Calculated properties

1. α-cristobalite SiO2(101) with a single-silanol density of 4.9 nm⁻², band of the antisymmetric N-H stretch of NH2 bonded to Hf (one mode per cell) at the reacting site after the step O-HfBr3* + NH3 → O-HfBr2(NH2)* + HBr (earlier: HfBr4 binds at O-H and loses Br as HBr), A_cell = 1.6 nm²: HSE06-D3(BJ) (remark: such values missed their lab check in r2SCAN+rVV10; the product may have lower forms) harmonic vibrational frequency 3616 cm⁻¹